Simulation summary

Crystal; Symmetry; Theory; Electronic density of states at the Fermi level N(E_F) [per eV per atom]
BaPt2GeSb; P21/m; DFT (r2SCAN); 0.44
tetragonal Ca-La-Y-Ir compound CaLa₂YIr; P4/mmm, tetragonal; DFT (r2SCAN); 1.33
orthorhombic Y₃Ru₂Ge₇ (yttrium ruthenium germanide); Cmmm, orthorhombic; DFT (r2SCAN); 0.37
tetragonal V-Pd-Ga compound VPdGa₂; P4/mmm, tetragonal; DFT (r2SCAN); 0.35
trigonal Pd-Cu-Ga compound PdCu₄Ga; P-3m1, trigonal; DFT (r2SCAN); 0.32
monoclinic Ta-Au compound TaAu₅; C2/m, monoclinic; DFT (r2SCAN); 0.42
monoclinic Nb-Ni-In compound Nb₄Ni₂In₅; P2/m, monoclinic; DFT (r2SCAN); 0.47
orthorhombic Ni-Ir-Zn compound NiIr₂Zn₃; Cmmm, orthorhombic; DFT (r2SCAN); 0.40
tetragonal CaCo₂N₂ (calcium cobalt nitride); I4/mcm, tetragonal; DFT (r2SCAN); 0.18
tetragonal V₅B₂As; I4/mcm, tetragonal; DFT (r2SCAN); 0.33
Tl2CdU2Se6; C2/m; r2SCAN+rVV10; 0.21
rhombohedral In₂Ta₃Te₆ (indium tantalum telluride); R32, rhombohedral; r2SCAN+rVV10; 0.37